First-principles data

| crystal | system | method | result |
|---|---|---|---|
| neutral H atom interacting with a neutral Li atom in vacuum | lowest unrestricted SCF solution located | scalar-relativistic r2SCAN | N$_{α}$ − N$_{β}$ at R = 0.05 Å 0.00; N$_{α}$ − N$_{β}$ at R = 0.07 Å 0.00; N$_{α}$ − N$_{β}$ at R = 0.1 Å 0.00; N$_{α}$ − N$_{β}$ at R = 0.5 Å 0.00; N$_{α}$ − N$_{β}$ at R = 0.6 Å 0.00; N$_{α}$ − N$_{β}$ at R = 0.7 Å 0.00 |
| neutral Se atom interacting with a neutral Zr atom in vacuum | lowest unrestricted SCF solution located | scalar-relativistic r2SCAN | N$_{α}$ − N$_{β}$ at R = 0.3 Å 2; N$_{α}$ − N$_{β}$ at R = 0.35 Å 2; N$_{α}$ − N$_{β}$ at R = 0.4 Å 2; N$_{α}$ − N$_{β}$ at R = 0.45 Å 2; N$_{α}$ − N$_{β}$ at R = 0.5 Å 0.00; N$_{α}$ − N$_{β}$ at R = 0.6 Å 0.00 |